Crystal, System, Method, Remark, Result
ferroelectric Pca2_1 HfO2(001) film sandwiched between W(110) electrodes under short-circuit conditions, "8 cation planes thick, bcc W strained to fit the film, abrupt single-domain model, polarization counted from cubic fluorite, with 1/2 H added for each outermost cation at its top interface, polarized toward the top interface, at the interface that the polarization points toward", r2SCAN+rVV10, not checked against measurements, height of the first electrode layer above the film's outermost cations 2.61 Å; buckling of the first electrode layer 0.31 Å; Bader charge per unit area of the electrode half nearer the interface 1.32 e/nm²; average Bader charge of the film's outermost H atoms -0.51 e; average Bader charge of the film's outermost O atoms -1.26 e; max. height of film H above the film's terminating cation layer 1.36 Å
amorphous InGaZnO_x (In/Ga/Zn molar ratio 4/1/1), hydroxyl's O at interstitial H (charge +1), HSE06 ΔSCF on r2SCAN geometries, a learned potential made the glass; some sites aren't minima in HSE06; some sites include a lasting rearrangement of the glass, site-to-site variation (1σ) in the O 1s core-level shift across 30 sites 0.42 eV
V_Si near the SiO2/Si0.75Ge0.25(110) interface (Si0.75Ge0.25 pseudomorphic to Si), "6.5 Å from interface 2 on the Si0.75Ge0.25 side, at a site with 2 Ge and 2 Si nearest neighbours", r2SCAN meta-GGA, one site in one model; one charge is only metastable; the same calculation in HSE06 missed its lab check, +2/+1 CTL relative to the Si0.75Ge0.25 VBM -0.47 eV; +1/0 CTL relative to the Si0.75Ge0.25 VBM -0.34 eV
amorphous Ga-Zn oxide (Ga:Zn = 1:2), "O atom (bonded to 1 Ga and 3 Zn; 3.26 Å from the defect) at an O vacancy (charge 0; the missing O was bonded to 4 Zn; nearest metals Zn at 1.5 Å, Zn at 1.6 Å, Zn at 1.9 Å, Zn at 2.2 Å and Zn at 3.1 Å)", r2SCAN meta-GGA, such values missed their lab check; a learned potential made the glass, ¹⁷O quadrupole coupling constant (C_Q) 3.28 MHz; asymmetry parameter η of the electric field gradient tensor 0.88